Crystal & Symmetry & Functional & Mean density of states in a window of roughly ±0.2 eV centred on EF [states/eV per atom] & Mean magnitude of the group velocity on the Fermi surface [10⁵ m/s] \\
\hline
rock-salt TiN & Fm-3m & PW91 & 0.431 & 6.904 \\